Calculations on C$_{8}$H$_{20}$Cl$_{4}$N$_{2}$Pb (P2$_{1}$/c) with r2SCAN+rVV10 shifted to the HSE06 gap yield an energy at which direct absorption first reaches 1 per micrometre of 3.89 eV, a computed excess of the optical onset over the energy gap of 0.00 eV, an energy at which direct absorption first reaches 10 per micrometre of 4.69 eV, an α$_{dir}$(589 nm) of 0.00 per μm and a limiting efficiency of a 0.5-micrometre-thick solar cell based on the direct absorption spectrum of 0.1 %.
With r2SCAN shifted to the HSE06 gap, we obtain for K$_{2}$NaDyF$_{6}$ (I4/m) (remark: 4f levels left out) an energy at which direct absorption first reaches 1 per micrometre of 8.86 eV, a computed excess of the optical onset over the energy gap of 0.01 eV, an energy at which direct absorption first reaches 10 per micrometre of 9.68 eV, an α$_{dir}$(589 nm) of 0.00 per μm and a limiting efficiency of a 0.5-micrometre-thick solar cell based on the direct absorption spectrum of 0.0 %.
With r2SCAN+rVV10 shifted to the HSE06 gap, we obtain for PdSeO$_{3}$ (P2$_{1}$/m) an energy at which direct absorption first reaches 1 per micrometre of 3.37 eV, a computed excess of the optical onset over the energy gap of 0.52 eV, an energy at which direct absorption first reaches 10 per micrometre of 3.58 eV, an α$_{dir}$(589 nm) of 0.00 per μm and a limiting efficiency of a 0.5-micrometre-thick solar cell based on the direct absorption spectrum of 1.7 %.
With r2SCAN+rVV10 shifted to the HSE06 gap, we obtain for SbF3 (P4/nmm) an energy at which direct absorption first reaches 1 per micrometre of 4.60 eV, a computed excess of the optical onset over the energy gap of 0.00 eV, an energy at which direct absorption first reaches 10 per micrometre of 4.78 eV, an α$_{dir}$(589 nm) of 0.00 per μm and a limiting efficiency of a 0.5-micrometre-thick solar cell based on the direct absorption spectrum of 0.0 %.
With r2SCAN+rVV10 shifted to the HSE06 gap, we obtain for Sr4Se3S (R-3m) an energy at which direct absorption first reaches 1 per micrometre of 3.70 eV, a computed excess of the optical onset over the energy gap of 0.61 eV, an energy at which direct absorption first reaches 10 per micrometre of 3.87 eV, an α$_{dir}$(589 nm) of 0.00 per μm and a limiting efficiency of a 0.5-micrometre-thick solar cell based on the direct absorption spectrum of 0.4 %.
With r2SCAN shifted to the HSE06 gap, we obtain for Ac$_{3}$ScRh$_{2}$O$_{9}$ (P$\bar{3}$m1) an energy at which direct absorption first reaches 1 per micrometre of 3.35 eV, a computed excess of the optical onset over the energy gap of 0.38 eV, an energy at which direct absorption first reaches 10 per micrometre of 4.56 eV, an α$_{dir}$(589 nm) of 0.00 per μm and a limiting efficiency of a 0.5-micrometre-thick solar cell based on the direct absorption spectrum of 2.5 %.
Calculations on C$_{32}$H$_{40}$Cl$_{4}$N$_{2}$Pd (P$\bar{1}$) with r2SCAN+rVV10 shifted to the HSE06 gap yield an energy at which direct absorption first reaches 1 per micrometre of 4.53 eV, a computed excess of the optical onset over the energy gap of 0.98 eV, an energy at which direct absorption first reaches 10 per micrometre of 4.57 eV, an α$_{dir}$(589 nm) of 0.00 per μm and a limiting efficiency of a 0.5-micrometre-thick solar cell based on the direct absorption spectrum of 0.0 %.
Calculations on GaAlVF$_{6}$ (P312) with r2SCAN+U shifted to the HSE06 gap yield an energy at which direct absorption first reaches 1 per micrometre of 4.06 eV, a computed excess of the optical onset over the energy gap of 0.42 eV, an energy at which direct absorption first reaches 10 per micrometre of 6.33 eV, an α$_{dir}$(589 nm) of 0.00 per μm and a limiting efficiency of a 0.5-micrometre-thick solar cell based on the direct absorption spectrum of 0.1 %.
With r2SCAN+rVV10 shifted to the HSE06 gap, we obtain for RbCaBiI$_{6}$ (P312) an energy at which direct absorption first reaches 1 per micrometre of 3.59 eV, a computed excess of the optical onset over the energy gap of 0.02 eV, an energy at which direct absorption first reaches 10 per micrometre of 3.74 eV, an α$_{dir}$(589 nm) of 0.00 per μm and a limiting efficiency of a 0.5-micrometre-thick solar cell based on the direct absorption spectrum of 0.9 %.
With r2SCAN shifted to the HSE06 gap, we obtain for BaSrReN$_{3}$ (P6$_{3}$/mmc) an energy at which direct absorption first reaches 1 per micrometre of 3.92 eV, a computed excess of the optical onset over the energy gap of 0.34 eV, an energy at which direct absorption first reaches 10 per micrometre of 4.38 eV, an α$_{dir}$(589 nm) of 0.00 per μm and a limiting efficiency of a 0.5-micrometre-thick solar cell based on the direct absorption spectrum of 0.2 %.
Calculations on CoMoPoO$_{6}$ (P2$_{1}$2$_{1}$2) with r2SCAN+U+rVV10 shifted to the HSE06 gap yield an energy at which direct absorption first reaches 1 per micrometre of 3.30 eV, a computed excess of the optical onset over the energy gap of 0.27 eV, an energy at which direct absorption first reaches 10 per micrometre of 3.99 eV, an α$_{dir}$(589 nm) of 0.00 per μm and a limiting efficiency of a 0.5-micrometre-thick solar cell based on the direct absorption spectrum of 2.1 %.
With r2SCAN+rVV10 shifted to the HSE06 gap, we obtain for C$_{14}$H$_{10}$O$_{4}$S$_{2}$ (C2/c) an energy at which direct absorption first reaches 1 per micrometre of 3.25 eV, a computed excess of the optical onset over the energy gap of 0.00 eV, an energy at which direct absorption first reaches 10 per micrometre of 4.13 eV, an α$_{dir}$(589 nm) of 0.00 per μm and a limiting efficiency of a 0.5-micrometre-thick solar cell based on the direct absorption spectrum of 2.5 %.
With r2SCAN+rVV10 shifted to the HSE06 gap, we obtain for Na3GdBr3Cl3 (R3, No. 146) an energy at which direct absorption first reaches 1 per micrometre of 5.79 eV, a computed excess of the optical onset over the energy gap of 0.27 eV, an energy at which direct absorption first reaches 10 per micrometre of 7.03 eV, an α$_{dir}$(589 nm) of 0.00 per μm and a limiting efficiency of a 0.5-micrometre-thick solar cell based on the direct absorption spectrum of 0.0 %.
Calculations on C$_{12}$H$_{19}$NO$_{3}$ (P1) with r2SCAN+rVV10 shifted to the HSE06 gap yield an energy at which direct absorption first reaches 1 per micrometre of 5.52 eV, a computed excess of the optical onset over the energy gap of 0.03 eV, an energy at which direct absorption first reaches 10 per micrometre of 5.70 eV, an α$_{dir}$(589 nm) of 0.00 per μm and a limiting efficiency of a 0.5-micrometre-thick solar cell based on the direct absorption spectrum of 0.0 %.
Calculations on RbLiTeO4 (I-4) with r2SCAN shifted to the HSE06 gap yield an energy at which direct absorption first reaches 1 per micrometre of 5.09 eV, a computed excess of the optical onset over the energy gap of 0.14 eV, an energy at which direct absorption first reaches 10 per micrometre of 5.51 eV, an α$_{dir}$(589 nm) of 0.00 per μm and a limiting efficiency of a 0.5-micrometre-thick solar cell based on the direct absorption spectrum of 0.0 %.
With r2SCAN shifted to the HSE06 gap, we obtain for YRhNpO$_{6}$ (P$\bar{3}$1c) an energy at which direct absorption first reaches 1 per micrometre of 2.90 eV, a computed excess of the optical onset over the energy gap of 0.14 eV, an energy at which direct absorption first reaches 10 per micrometre of 3.13 eV, an α$_{dir}$(589 nm) of 0.00 per μm and a limiting efficiency of a 0.5-micrometre-thick solar cell based on the direct absorption spectrum of 5.5 %.
Calculations on CoF$_{3}$ (I4/mcm) with r2SCAN+U shifted to the HSE06 gap yield an energy at which direct absorption first reaches 1 per micrometre of 4.28 eV, a computed excess of the optical onset over the energy gap of 0.13 eV, an energy at which direct absorption first reaches 10 per micrometre of 4.92 eV, an α$_{dir}$(589 nm) of 0.00 per μm and a limiting efficiency of a 0.5-micrometre-thick solar cell based on the direct absorption spectrum of 0.0 %.
Calculations on Mg2Be3(PO4)3(OH)·6H2O (P63) with r2SCAN shifted to the HSE06 gap yield an energy at which direct absorption first reaches 1 per micrometre of 8.33 eV, a computed excess of the optical onset over the energy gap of 0.90 eV, an energy at which direct absorption first reaches 10 per micrometre of 9.00 eV, an α$_{dir}$(589 nm) of 0.00 per μm and a limiting efficiency of a 0.5-micrometre-thick solar cell based on the direct absorption spectrum of 0.0 %.
Calculations on Ba2CaV2Si4O14 (P1) with r2SCAN+U shifted to the HSE06 gap yield an energy at which direct absorption first reaches 1 per micrometre of 3.45 eV, a computed excess of the optical onset over the energy gap of 0.10 eV, an energy at which direct absorption first reaches 10 per micrometre of 6.36 eV, an α$_{dir}$(589 nm) of 0.00 per μm and a limiting efficiency of a 0.5-micrometre-thick solar cell based on the direct absorption spectrum of 0.6 %.
With r2SCAN shifted to the HSE06 gap+SOC, we obtain for Ca3PbCl8 (R-3m) an energy at which direct absorption first reaches 1 per micrometre of 4.74 eV, a computed excess of the optical onset over the energy gap of 0.28 eV, an energy at which direct absorption first reaches 10 per micrometre of 4.74 eV, an α$_{dir}$(589 nm) of 0.00 per μm and a limiting efficiency of a 0.5-micrometre-thick solar cell based on the direct absorption spectrum of 0.0 %.
Calculations on C$_{10}$H$_{8}$CdN$_{6}$S$_{2}$ (Cmce) with r2SCAN+rVV10 shifted to the HSE06 gap yield an energy at which direct absorption first reaches 1 per micrometre of 3.35 eV, a computed excess of the optical onset over the energy gap of 0.20 eV, an energy at which direct absorption first reaches 10 per micrometre of 5.49 eV, an α$_{dir}$(589 nm) of 0.00 per μm and a limiting efficiency of a 0.5-micrometre-thick solar cell based on the direct absorption spectrum of 1.6 %.
With r2SCAN+rVV10 shifted to the HSE06 gap, we obtain for KIn$_{2}$PuBr$_{6}$ (R3) an energy at which direct absorption first reaches 1 per micrometre of 3.18 eV, a computed excess of the optical onset over the energy gap of 0.31 eV, an energy at which direct absorption first reaches 10 per micrometre of 5.02 eV, an α$_{dir}$(589 nm) of 0.00 per μm and a limiting efficiency of a 0.5-micrometre-thick solar cell based on the direct absorption spectrum of 1.7 %.
With r2SCAN shifted to the HSE06 gap, we obtain for Ba3Y2O5Br2 (I4/mmm) an energy at which direct absorption first reaches 1 per micrometre of 5.90 eV, a computed excess of the optical onset over the energy gap of 0.70 eV, an energy at which direct absorption first reaches 10 per micrometre of 6.32 eV, an α$_{dir}$(589 nm) of 0.00 per μm and a limiting efficiency of a 0.5-micrometre-thick solar cell based on the direct absorption spectrum of 0.0 %.
With r2SCAN shifted to the HSE06 gap, we obtain for RbKNpF$_{6}$ (P$\bar{3}$1c) an energy at which direct absorption first reaches 1 per micrometre of 7.82 eV, a computed excess of the optical onset over the energy gap of 3.62 eV, an energy at which direct absorption first reaches 10 per micrometre of 8.08 eV, an α$_{dir}$(589 nm) of 0.00 per μm and a limiting efficiency of a 0.5-micrometre-thick solar cell based on the direct absorption spectrum of 0.0 %.